Simulation summary

| Formula | Case | Functional | Remark | Result |
|---|---|---|---|---|
| OH-terminated amorphous Al₂O₃ (7.2 OH nm⁻²) | reaction C2H5S* + H* → EtSH at a full inhibitor layer of ethanethiol (bound by EtSH + OH* → C2H5S* + H2O; 4.5 per nm²), 1.11 nm² cell | rev-vdW-DF2//r2SCAN+rVV10 | r2SCAN+rVV10 missed its lab check on layers' densities and losses; one patch of a glass that a learned potential made; the slab has a lower form | heat of reaction at the DFT energy level (ΔE), to adsorbed products 0.82 eV; reaction energy ΔE, products fully separated 1.89 eV; reaction energy for desorption of the gaseous product 1.08 eV |
| OH-terminated amorphous SiO₂ (4.1 OH nm⁻²) | reaction [C2H2N3]* + Hf(NMe2)4 → NMe2* + [C2H2N3]Hf(NMe2)3 (Hf(NMe2)4 = tetrakis(dimethylamido)hafnium) at a full inhibitor layer of 1,2,4-triazole (bound by triazole + OH* → C2H2N3* + H2O; 3.4 per nm²), 1.45 nm² cell | optB88-vdW//r2SCAN+rVV10 | not checked against measurements; one patch of a glass that a learned potential made; the slab has a lower form | ΔE_rxn (separated reactants → adsorbed products) -1.99 eV; ΔE_r for non-interacting reactants going to non-interacting products -0.73 eV |
| conversion of Ta(NH₃)F₂* to Ta(NH₂)(HF)F* on N-terminated ε-TaN(10-11) | - | rev-vdW-DF2 | this method puts whole depositions too far uphill | energy of reaction with all species adsorbed separately 1.20 eV |
| a-Si₃N₄ surface bearing 4.3 NH₂ groups and 4.3 NH groups per nm² | reaction [C2H2N3]* + Ru(tmm)(CO)3 → [C2H2N3]Ru(tmm)(CO)2* + CO (Ru(tmm)(CO)3 = tricarbonyl(trimethylenemethane)ruthenium) at a full inhibitor layer of 1,2,4-triazole (bound by triazole + NH2* → C2H2N3* + NH3; 3.4 per nm²), less one molecule per cell,, 1.16 nm² cell | rev-vdW-DF2//r2SCAN+rVV10 | not checked against measurements; its edge-sharing tetrahedra may be unusually reactive; one patch of a glass that a learned potential made; the separated products may be too high; the slab has a lower form | ΔE_r for non-interacting reactants going to non-interacting products 0.47 eV |
| silicon (100) surface, 2×1 dimer reconstruction, with one hydrogen atom on each dimer atom | reaction Si-H* + SiCl4 → Si-SiCl3* + HCl, 1.18 nm² cell | rev-vdW-DF2//r2SCAN+rVV10 | not checked against measurements; other bonds change too | ΔE_rxn (separated reactants → adsorbed products) 0.17 eV; ΔE_r for non-interacting reactants going to non-interacting products 0.35 eV; reaction energy for desorption of the gaseous product 0.18 eV |
| RhH(PF₃)₄(ad) + H(ad) → Rh(PF₃)₄(ad) + H₂(ad) on RhSi(011) (MnP prototype, Si termination, b < a < c) | - | r2SCAN+rVV10//rev-vdW-DF2 | this method puts whole depositions too far uphill | energy of reaction with all species adsorbed separately -0.47 eV |
| decomposition of surface-bound (CH₃)₂NNH₂ to surface-bound CH₃N(CH₂)NH₂ and hydrogen adatom on Ru(0001) | - | RPBE//rev-vdW-DF2 | not checked against measurements | energy of reaction with all species adsorbed separately -0.31 eV |
| Mo(110) bearing 3.6 terrace Cl per nm² | etch step *MoOCl2 + *Cl → MoOCl3(g) (the Mo is an adatom, and takes Cl from the terrace), 1.12 nm² cell | r2SCAN+rVV10 | not checked against measurements; a structure isn't fully relaxed | energy change to the adsorbed product in its lowest-energy binding mode found 0.54 eV |